Calculated properties

crystal	symmetry	case	functional	result
Ti2Ta2Se7Te	Pm	-	rev-vdW-DF2	energy of formation -0.92 eV per atom
La4Pt2Pd2As3P	C2	-	r2SCAN	lattice constant a 8.697 Å; lattice constant b 15.06 Å; lattice constant c 9.212 Å; density 8.831 g/cm³; mean distance to the nearest neighbour 2.705 Å; β of the conventional cell 118.2 °
rock salt NbC	-	biaxial ε∥ = +0.8%, (110) plane	PBEsol	density of states within about 0.2 eV of the Fermi level 0.364 states/eV per atom; mean Fermi velocity 8.067 10⁵ m/s; energy relative to the unstrained cell 2.818 meV/atom; mean in-plane stress, positive in tension 5.161 GPa
Cu2V2Se3S3	Pm, no. 6	-	rev-vdW-DF2	density of states within about 0.2 eV of the Fermi level 0.600 states/eV per atom
CsNaMnH6	F-43m, no. 216	-	PBEsol	volume 15.8 Å³ per atom
BeZn3Se4	P-43m	-3% uniaxial strain along [001]	HSE06	mean electron mass 0.16 electron masses
anti-ThCr2Si2-type La2BiO2	-	-	HSE06	density of states within about 0.2 eV of the Fermi level 0.122 states/eV per atom
Li3Mg	Fm-3m	on the lattice of Li3Tl	PBEsol	density of states within about 0.2 eV of the Fermi level 0.509 states/eV per atom; mean Fermi velocity 7.444 10⁵ m/s; shear modulus (Hill average) 7.84 GPa; Young's modulus (Hill average) 21.55 GPa; elastic constant C11 31.20 GPa; elastic constant C12 27.02 GPa